Q: What does HISS give for an As DB (neighbors: 2 Ga, 1 Al) near the Al2O3/GaAs(001) interface (As-terminated GaAs) (1.0 Å into the GaAs from interface 2, the lower As-terminated (001) face of GaAs against Al2O3, total charge 0, reaction: As-H + HF → As-F + H2) (remark: one path at one site in one model; an end point may not be fully relaxed; the path dips below its end; not checked against measurements)?
A: The reaction energy (negative = exothermic) is -0.07 eV.

Q: What does r2SCAN+rVV10 give for a regular Hf-O bond in the interfacial region of orthorhombic Hf0.5Zr0.5O2(100) on amorphous Al2O3 (0.0 Å into the amorphous Al2O3 from interface 1, total charge 0, reaction: among the atoms of Hf-O + H2, a step that breaks Hf-O and H-H and forms Zr-H, Al-H and O-H) (remark: one path at one site in one model; not checked against measurements)?
A: The reaction energy (negative = exothermic) is 0.66 eV.